Computed values

titanium tantalum antimonide (Ti2TaSb) (space group P4_2/mmc) by HSE => D(E) averaged from about 0.4 eV below to about 0.4 eV above E_F 1.026 states/eV per atom
barium copper oxide (Ba2CuO3) (space group Immm), Zr(Ba) center, 1 in 10 by r²SCAN => D(E) averaged from about 0.4 eV below to about 0.4 eV above E_F 0.186 states/eV per atom